SnAlS₂(112̄0) slab in #166, 8.6 Å film
functional: HISS
electron work function: 5.66 eV

Al₆Ga₂Co(001) slab in #71, 18.7 Å film
functional: r²SCAN+rVV10
electron work function: 4.58 eV

Ga₄ZrSc(010) slab in #44, 13.1 Å film
functional: DFT (PBEsol)
electron work function: 4.36 eV

Al₂NiSr(001) slab in #63, 10.7 Å film
functional: DFT (r2SCAN)
electron work function: 3.80 eV

MnTa2S6 in C2/m, sheet, 2 layers
functional: HSE06+D3(BJ)
electron work function: 5.44 eV

Cu₂RhBa(112̄0) slab in #166, 6.4 Å film
functional: hybrid DFT (HSE06)
electron work function: 3.09 eV

Bi₄AuPd(010) slab in #14, 13.6 Å film
functional: hybrid DFT (HSE06)
electron work function: 4.11 eV

Bi₂O₂ClBr, neutral Br monovacancy in a sheet, under -2% of biaxial strain in its plane, 24-atom cell
functional: WC
remark: doubtful
electron work function: 4.51 eV